Calculated properties

We ran r2SCAN+rVV10 on a zircon-type gadolinium vanadate (100)/monoclinic vanadium pentoxide (001) junction and found that its work of separation is 0.460 J m⁻², its minimum interfacial distance is 2.54 Å and its interface dipole is 0.456 eV.

We ran r2SCAN+rVV10 on a body-centered tetragonal indium(001)/orthorhombic antimony trisulfide (100) junction (remark: this method failed a lab check: work of separation) and found that its work of separation is 0.370 J m⁻².

When a cubic hafnium oxide (110)/rhombohedral germanium telluride (11$\bar{2}$0) junction is calculated with r2SCAN+rVV10, the work of separation is 0.749 J m⁻², the minimum interfacial distance is 1.87 Å and the interface dipole is -2.38 eV.

When a cubic lithium antimonide (111)/antifluorite potassium sulfide (111) junction is calculated with r2SCAN+rVV10, the work of separation is 0.467 J m⁻², the minimum interfacial distance is 2.40 Å and the interface dipole is 1.90 eV.

When a hexagonal Ru$_7$B$_3$(0001)/cubic rubidium hexachlorostannate (111) junction is calculated with r2SCAN+rVV10 (remark: this method failed a lab check: work of separation), the work of separation is 1.24 J m⁻².

When a trigonal calcium iodide (0001)/hexagonal zinc oxide (11$\bar{2}$0) junction is calculated with r2SCAN+rVV10, the work of separation is 0.320 J m⁻², the minimum interfacial distance is 3.02 Å and the interface dipole is -0.711 eV.

When an orthorhombic calcium zirconate (100)/cubic SiGe(110) junction is calculated with r2SCAN+rVV10, the work of separation is 1.98 J m⁻², the minimum interfacial distance is 1.69 Å and the interface dipole is -1.61 eV.

We ran r2SCAN+rVV10 on a fcc silver(100)/cubic BaNbO$_3$(100) junction and found that its work of separation is 1.29 J m⁻², its minimum interfacial distance is 2.52 Å and its work function of the film minus that of the substrate is 1.83 eV.

When Fm-3m Ar(111) on P31c Si3N4(10-10) is calculated with r2SCAN+rVV10, the work of separation is 0.212 J m⁻², the minimum interfacial distance is 2.62 Å and the interface dipole is -0.818 eV.

When a hexagonal titanium(0001)/trigonal lanthanum oxysulfide (0001) junction is calculated with r2SCAN+rVV10 (remark: this method failed a lab check: work of separation), the work of separation is 2.32 J m⁻².

When a cubic calcium(111)/L21 Co$_2$FeAl(111) junction is calculated with r2SCAN+rVV10, the work of separation is 2.91 J m⁻², the minimum interfacial distance is 2.89 Å and the work function of the film minus that of the substrate is -1.01 eV.

We ran r2SCAN+rVV10 on a cubic V$_3$Sb(110)/cubic lanthanum monosulfide (100) junction and found that its work of separation is 2.59 J m⁻², its minimum interfacial distance is 2.33 Å and its work function of the film minus that of the substrate is 1.78 eV.

When a fluorite calcium fluoride (111)/rhombohedral potassium lutetium sulfide (0001) junction is calculated with r2SCAN+rVV10, the work of separation is 0.265 J m⁻², the minimum interfacial distance is 2.84 Å and the interface dipole is 0.627 eV.

We ran r2SCAN+rVV10 on an orthorhombic AlGaN$_2$(010) [wurtzite (10-10)]/trigonal calcium magnesium nitride (0001) junction and found that its work of separation is 1.63 J m⁻², its minimum interfacial distance is 1.98 Å and its interface dipole is 1.88 eV.

We ran r2SCAN+rVV10 on a fcc platinum(111)/α2-Ti$_3$Al(0001) junction, lattice match 2 and found that its work of separation is 5.94 J m⁻², its minimum interfacial distance is 2.40 Å and its work function of the film minus that of the substrate is 1.52 eV.

When a rock-salt magnesium oxide (100)/cubic beryllium sulfide (100) junction is calculated with r2SCAN+rVV10, the work of separation is 1.32 J m⁻², the minimum interfacial distance is 1.57 Å and the interface dipole is -2.28 eV.

When a 1T'-MoTe$_2$(001)/cubic scandium fluoride (110) junction is calculated with r2SCAN+rVV10 (remark: this method failed a lab check: work of separation), the work of separation is 0.164 J m⁻².

When a cubic ceria(110)/cubic lanthanum aluminate (110) junction is calculated with r2SCAN+rVV10, the work of separation is 1.42 J m⁻², the minimum interfacial distance is 2.27 Å and the interface dipole is -1.78 eV.

We ran r2SCAN+rVV10 on P-3m1 Nd2O2Se(0001) on P-3m1 Pr2O3(0001) and found that its work of separation is 2.18 J m⁻², its minimum interfacial distance is 2.41 Å and its interface dipole is 0.170 eV.

When I4/mmm In(110) on Fm-3m BaS(100) is calculated with r2SCAN+rVV10 (remark: this method failed a lab check: work of separation), the work of separation is 0.538 J m⁻².

When Pm-3m RuAl(111) on Fm-3m ZrO2(111) is calculated with r2SCAN+rVV10 (remark: this method failed a lab check: work of separation), the work of separation is 1.85 J m⁻².

When a fcc platinum(111)/monoclinic vanadium pentoxide (001) junction is calculated with r2SCAN+rVV10 (remark: this method failed a lab check: work of separation), the work of separation is 0.712 J m⁻².

When a cubic calcium oxide (100)/tetragonal Ba$_2$OTe(001) junction is calculated with r2SCAN+rVV10, the work of separation is 0.390 J m⁻², the minimum interfacial distance is 3.04 Å and the interface dipole is -0.194 eV.

We ran r2SCAN+rVV10 on a bcc potassium(111)/rhombohedral cadmium chloride (0001) junction (remark: this method failed a lab check: work of separation) and found that its work of separation is 0.381 J m⁻².